Calculated properties

According to DFT (PBEsol), a (100) surface slab of HfO2 (≈12-Å-thick layer) has a calculated band gap of 3.97 eV.
At the DFT (r2SCAN) level, Ni-site Cu in PdNiGeSi (No. 4) (site fraction 1/8) shows an a of 4.578 angstrom, a lattice parameter b of 4.389 angstrom, a c lattice constant of 5.709 angstrom, a mean distance between the dopant and its 10 nearest neighbours of 2.578 angstrom and a lattice volume change on a per-atom basis of 0.936 %.
In the lab, CuI (sphalerite, F-43m) shows a band gap of 3.06 eV (298 K). According to PBEsol+D3(BJ), tetragonal CuI has a calculated Eg^dir of 1.443 eV.
According to DFT (LDA), a (110) slab of CsCl (No. 221) (film 16.8 angstroms in thickness) has a mean distance to the closest neighbouring atom of 3.416 angstrom, a distance between the top and bottom atomic planes of the slab of 14.00 angstrom and a smallest interatomic separation of 3.400 angstrom.
According to revPBE+D3(BJ), a two-dimensional structure of BiSbSeTe2 (No. 160) (1 ML) has an electron affinity (EA) of 4.25 eV.
At the PBE0@PBE level, a (010) slab of YNbO4 (No. 13) (film 10.8 angstroms in thickness) shows an ionization potential of 8.65 eV.
At the DFT (PBE) level, ScNbPS2 (No. 160) shows a near-Fermi-level density of states (DOS, window half-width ≈ 0.2 eV) of 0.452 states/eV per atom.
According to PBE+D2, TiS2 (No. 164) (remark: doubtful) has a near-Fermi-level density of states (DOS, window half-width ≈ 0.2 eV) of 0.177 states/eV per atom.